First-principles data

Compound  Symmetry  Case  Functional  Result
tavorite LiFeSO4F  -  -  r²SCAN  largest on-site spin moment 3.541 μB
Mg2 Sc1 Zn1  F-43m, #216  neutral Mg vacancy (next to 4 Mg and 4 Zn), simulation box of 32 atoms  HSE06  density of states within about 0.4 eV of the Fermi energy 0.342 states/eV per atom